Computed values

According to r²SCAN on HSE06 geometries, the complex formed by a lithium-on-gallium substitution and a beryllium interstitial defect in GaN (charge +1, spin 1/2, about Cs symmetry, nucleus: N with 4 Ga at 1.94 to 1.95 Å, 2.97 Å from the atom with the most spin, mean of 2 alike) (remark: in a test radical the isotropic part was over 25% off the all-electron value) has an isotropic hyperfine parameter A_iso of ¹⁴N of 4.10 MHz and an axial part b of the ¹⁴N hyperfine interaction (A∥ = a_iso + 2b) of 3.18 MHz.
At the HSE06 hybrid DFT level, (N2)_i in a-GaZnO (Ga:Zn = 1:1) (E_F = E_CBM, with respect to N2(g)) (remark: a learned potential made the glass; not checked against measurements; without dispersion) shows a s.d. of the q = 0 defect formation energy (DFE) among sites next to voids of 0.30 eV.
According to ωB97M-V/SMD//B3LYP-D4 with no outer waters, aqueous [Co(C10H8N2)(H2O)4]²⁺ (octahedral, quartet, ligand bound by 2 ring N; ligand, in any protonation state: 2,2′-bipyridine) has an IAO net charge q(Co) of 1.40 e, an intrinsic atomic orbital charge on the 2,2′-bipyridine ligand of 0.24 e, an average intrinsic atomic orbital (IAO) charge per coordinated water molecule of 0.09 e, a most positive H atomic charge (IAO) of 0.434 e and an atomic spin population of cobalt of 2.78.
According to transition-state theory with Eckart tunneling on PBE0-D3(BJ)//ωB97X-D3(BJ), gas-phase ligand exchange between Si(CH3)4 and GeH4 to form SiH(CH3)3 and GeH3CH3 (remark: not checked against measurements) has a log10 of the high-pressure-limit rate constant (cm³ molecule⁻¹ s⁻¹) at 100 °C of -58.9, a log10 of the high-pressure-limit rate constant (cm³ molecule⁻¹ s⁻¹) at 200 °C of -49.1, a log10 of the high-pressure-limit rate constant (cm³ molecule⁻¹ s⁻¹) at 300 °C of -42.8 and a log10 of the high-pressure-limit rate constant (cm³ molecule⁻¹ s⁻¹) at 400 °C of -38.3.
At the LAK on r²SCAN geometries level, an O atom (bonded to 4 In at 2.09 to 2.29 Å) in amorphous indium-gallium oxide (2:1 In:Ga) (quenched structure 7, no defects) (remark: such values missed their lab check; a learned potential made the glass) shows a C_Q(¹⁷O) of 2.70 MHz.
According to harmonic transition-state theory on optB88-vdW//rev-vdW-DF2, HCHO* dissociating into CH2* and O* on Mo (110) precovered with 1.1 methylbenzene per square nanometre (slab cell with a surface area of 1.75 nm²) (remark: the same calculation in rev-vdW-DF2 missed its lab check on clean surfaces' barriers) has a log10 k_f(200 °C) in s⁻¹ of 9.5, a log10 k_f(300 °C) in s⁻¹ of 10.2, a log10 k_f(400 °C) in s⁻¹ of 10.6 and a log10 of the reverse rate constant in s⁻¹ at 300 °C, per site at unit coverages of -4.5.
At the r²SCAN molecular dynamics level, the recoil ejection of Cl from the surface of (100) surface of copper, initially bare, with 7.9 chlorine atoms added per square nanometer (momentum imparted along the outward normal to the topmost atom, Cl, held to the surface by 4 Cl-Cu bonds, 1.01 nm² surface cell at 0 K) (remark: not checked against measurements) shows a residual outward E_k of escaped Cl (est., E_recoil = 3.582 eV) of 0.19 eV and a residual outward E_k of escaped Cl (est., E_recoil = 4.836 eV) of 1.45 eV.
At the r2SCAN meta-GGA level, an indium-on-gallium substitution in GaP (in the q = 0 charge state) (remark: such values missed their lab check, which had only other elements; one k-point can split like atoms by about 0.3 eV) shows a P 2p binding-energy shift from the defect-free crystal in the initial-state approximation (average of 4 atoms 2.5 Å from the defect center) of -0.10 eV and a Ga 2p binding-energy shift from the defect-free crystal in the initial-state approximation (average of 12 atoms 3.9 Å from the defect center) of -0.02 eV.